Calculated properties

r2SCAN gives the neutral C vacancy (site 1 of 2) in ordered Ge0.5Si5.5C in Cm (28-atom cell) a largest shift of a host atom of 1.821 Å.
PBEsol+D3(BJ) predicts that ordered Bi2S0.5Te2Se0.5 in Cm has a mean electron effective mass of 0.12 m_e.
PBEsol predicts that a TiCo6Sn6(10-11) slab in P6/mmm (12.0 Å film) has a work function of 4.57 eV.
AM05 gives Y2VO5 in C2/c a largest spin moment on one atom of 0.871 μB.
PBEsol predicts that a sheet of HfSeH2 in R-3m (3 layers) has an ionization energy of 5.36 eV.
MS-B86bl gives Pb on the Na site (site 1 of 2) in Na2LiTlCl6 in R3 (1 in 6) (remark: doubtful: it includes the strain energy of another functional's geometry) a substitution energy of 1.57 eV.
HISS gives a FeCoNi3(110) slab in I4mm (5.2 Å film) (remark: doubtful: the cells may be in different spin or electronic states, so their differences needn't come from the stated change) a work function of 4.23 eV.
PET-OMat-S (machine-learned potential) predicts that BaNiGa2 in Cmcm has a formation energy of -0.41 eV/atom.
HSE06 predicts that a TaPd3(001) slab in Pmmn (9.7 Å film) has a density of states within about 0.2 eV of the Fermi level of 0.419 states/eV per atom.
r2SCAN+rVV10 predicts that Cd substituting for Pd in BaCa3Pd in Pm-3m (1 in 8) (remark: doubtful) has a substitution energy of 1.17 eV.
PBEsol predicts that Ca2CdSbBi in Cmc2_1 has a computed band gap of 0.00 eV.
PBEsol predicts that a CuClI(100) slab in P-1 (12.0 Å film) has a density of states within about 0.2 eV of the Fermi level of 0.955 states/eV per atom.
EAM (force field) predicts that TiAl3Cu12 in Fmm2 (remark: doubtful: it relaxed to a cell whose proportions differ from the given one's by over 8%) has a shear modulus (Hill average) of 27.35 GPa, a Young's modulus (Hill average) of 75.02 GPa, a highest zone-centre vibration of the computed cell of 293.7 cm⁻¹, an energy of mixing from TiCu3 and AlCu3 in the Pmmn structure of -2.137 meV/atom, a Poisson's ratio (Hill average) of 0.372 and a longitudinal speed of sound in a polycrystal of 4.394 km/s.
PBEsol predicts that IrRh2Co4Ni in I4/mmm has a formation energy of 0.05 eV/atom.
r2SCAN predicts that an ordered Cd0.4Zn0.6S0.8Se0.2(010) slab in Imm2 (7.9 Å film) has a computed smallest direct gap of 1.979 eV.
MACE-MPA-0 (machine-learned potential) gives B substituting for P (site 1 of 2) in hexagonal ZrP in P63/mmc (1 in 16) a substitution energy of 1.38 eV.
HSE06 predicts that KLiAgVO4 in I-4 has a volume of 14.0 Å³/atom.
HISS predicts that Fe on the Si site in SiWO5 in C2/c (1 in 4) has a computed widest gap near the Fermi level of 2.214 eV, a computed gap between filled and empty levels of 2.214 eV, a net spin moment of the cell of 4 μB and a largest spin moment on one atom of 3.339 μB.
PBEsol gives a SrYAu2Zn2(11-20) slab in P-3m1 (6.8 Å film) a surface energy of 1.13 J/m2.
vdW-DF-cx gives Cu on the Ni site in O1-NiO2 in P-3m1 (1 in 9) (remark: doubtful: it includes the strain energy of another functional's geometry) a substitution energy of 2.02 eV.
LDA gives CaZn2P2 in P-3m1 a computed smallest direct gap of 0.886 eV.
HSE06 gives a neutral H vacancy in CsH in P63/mmc (36-atom cell, Cs-rich) (remark: doubtful: it includes the strain energy of another functional's geometry) a formation energy of 0.50 eV.
HISS gives ZrNi2Sn in P63/mmc a computed band gap of 0.00 eV. When ZrNi2Sn (Heusler, Fm-3m) is measured, the band gap is 0 eV (a metal, no gap).
r2SCAN predicts that SrYO in C2/m has a shortest distance between two atoms of 2.218 Å.
r2SCAN+rVV10 predicts that Zn on the Cu site in Ba2Cu2Cd2S5 in C2/m (1 in 6) has a substitution energy of 0.39 eV.
PBEsol gives a neutral Pt-on-Mo antisite in Mo2RhPt in P4/mmm (32-atom cell) a density of states within about 0.4 eV of the Fermi level of 0.785 states/eV per atom.
r2SCAN+rVV10 predicts that Ir substituting for Co in Hf2CoGe2 in Cmmm (1 in 6) has a substitution energy of -1.17 eV.
MACE-MPA-0 (machine-learned potential) gives Sc4ZrRh5 in P4/mmm a formation energy of -0.97 eV/atom.
HSE06@PBE gives a slab model of the (001) surface of CsAgCl2 (about 11 Å thick, with Au for the outermost Ag) a computed band gap of 2.76 eV.
HSE06+D3(BJ) predicts that a two-dimensional (2D) nanosheet of HfSn4S9Se in Cm (1 layer) has an electron affinity of 5.40 eV.
PBEsol gives a neutral Ta-on-Hf antisite in Hf2Ta2C3 in P-1 (35-atom cell, from the pure elements) (remark: doubtful: it relaxed to a cell whose proportions differ from the given one's by over 8%) a formation energy of 0.55 eV.
LDA predicts that Hg on the Al site in VAl12 in Im-3 (1 in 24) (remark: doubtful: it includes the strain energy of another functional's geometry) has a substitution energy of 0.45 eV.